{"compound": "α-cristobalite SiO2(101) with 4.9 single silanols per nm²", "system": "reaction Si-O-H* + SiH(NMe2)3 → Si-O-SiH(NMe2)2* + HNMe2 (next cycle's ligand exchange; following O-H* + SiCl4 → O-SiCl3* + HCl and then O-SiCl3* + H2O → O-SiCl2(OH)* + HCl and then O-SiCl2(OH)* + H2O → O-SiCl(OH)2* + HCl and then O-SiCl(OH)2* + H2O → O-Si(OH)3* + HCl; the grafted Si is bonded to one O of the surface), 1.63 nm² cell", "method": "rev-vdW-DF2//r²SCAN+rVV10", "remark": "not checked against measurements", "E(pre-reaction complex) − E(surface) − E(gas-phase reactant) [eV]": -1.10, "E_rxn (non-interacting reactants to non-interacting products) [eV]": -0.90, "reaction energy at the best site found, after byproduct desorption and relative to the separated reactants [eV]": -1.11, "reaction energy ΔE_r before product desorption, referenced to the separated reactants [eV]": -1.16, "desorption energy of the gas-phase product [eV]": 0.27}